Simulation summary

Crystal, Space group, Case, Method, Remark, Result, experiment
N₂O₄, P2₁/c, -, r2SCAN+rVV10, -, shear modulus of elasticity 7 GPa; Young's modulus E 18 GPa, -
Ti₃SiC₂(101̄2), P6₃/mmc, -, r2SCAN, -, E_surf 2.39 J m-2, -
Mg₂SnGeAs₄, I4̄2m, -, HSE06+D3, -, calculated direct band gap 0.68 eV; density 4.50 g/cm3; decomposition energy ΔE_d (compound minus competing phases) 63 meV atom⁻¹, -
Ni3Al4O9, C2/m, -, r2SCAN, -, maximum local magnetic moment 1.57 Bohr magnetons; μ_0M_s 0.00 T; energy change from FM to the most stable non-FM ordering -135 meV per magnetic atom, -
Cs₄CaH₄S(110), I4/m, -, r2SCAN+rVV10, -, E_surf 0.23 J m-2, -
Mg8SbP3N12, Cm, (010) surface, r2SCAN+rVV10, a learned potential puts a cut that couldn't be used 0.27 J/m² lower, ionization potential (semilocal DFT) 4.16 eV; CBM depth below vacuum (semi-local functional) 1.13 eV, -
Zr₃TaC₄, Cmmm, -, r2SCAN, -, density 8.35 g/cm3; decomposition energy ΔE_d (compound minus competing phases) 1 meV atom⁻¹; cohesive energy E_c 7.89 eV atom⁻¹; electronic DOS g(E_F) 0.19 per eV per atom, -
MoGa32Sn7Sb16Te8, P-42m, -, r2SCAN+rVV10, -, ΔH_f -0.13 eV atom⁻¹, -
Zn₂AlPN₄(101), I4̄, -, r2SCAN, may be polar, E_surf 2.52 J m-2, -
ScTa₂₄As₁₆S₁₆, Pm, -, r2SCAN, -, shear modulus of elasticity 59 GPa; Young's modulus E 144 GPa, -
RuSeS(210), P2₁3, -, r2SCAN, may be polar, E_surf 1.46 J m-2, -
SrMg₃₀B₄₂, P6̄2m, -, r2SCAN, -, volume 12.0 Å³ per atom, -
tetragonal YOF(001), -, -, r2SCAN, -, E_surf 1.01 J m-2, -
Fe8AuB8, Pmmn, -, r2SCAN, -, density 8.27 g/cm3; decomposition energy ΔE_d (compound minus competing phases) 14 meV atom⁻¹; cohesive energy E_c 5.55 eV atom⁻¹; electronic DOS g(E_F) 0.46 per eV per atom, -
Fe₂O₃, Pnnm, -, HSE06, -, magnetic moment 0.00 μB/atom, "Fe2O3 (phase not stated): saturation moment per atom 0.48 μB (saturation moment at 0 K, printed per Fe atom, ferromagnetic form)"
PtTe, P4/nmm, "(001) surface, sites: 1", "RPA, on RPBE's structures", -, RPA adsorption energy of H 0.38 eV, -
Ba₅Hg₃O, I4/mcm, -, HSE06, -, calculated band-gap energy 0.00 eV, -
Rb₄BaCaH₈(010), Pmna, -, r2SCAN, -, E_surf 0.23 J m-2, -
Gd₂IrO₆, P321, -, HSE06, -, calculated direct band gap 1.98 eV, -
Mn₂WSi, Fm3̄m, -, r2SCAN+rVV10, -, ΔH_f -0.17 eV atom⁻¹, -
Hf₁₀TaNbSi₂₀As₄, P1̄, -, r2SCAN, -, ΔH_f -0.60 eV atom⁻¹, -
Hf7V9Si8, P4mm, (001) surface, r2SCAN, -, E_surf 2.39 J m-2, -
cubic Ag₂MoO₄, -, -, "a learned potential, on slabs that it relaxed and DFT didn't", -, "mean surface energy γ of the equilibrium morphology (slabs relaxed by ML force field, not by DFT) 0.50 J m-2; fractional contribution of the dominant facet family to the Wulff surface area, using MLFF-relaxed rather than DFT-relaxed slabs 50 %; flatness of the Wulff polyhedron based on surface slabs relaxed only with a machine-learned force field 1; elongation of the Wulff construction from slabs optimized with a machine learning interatomic potential but not with DFT 1; sphericity Ψ of the Wulff construction from slabs optimized with a machine-learned interatomic potential and not with DFT 0.92", -
CsTa₂₆Nb₄S₄, Fmmm, -, r2SCAN, -, bulk modulus K 92 GPa, -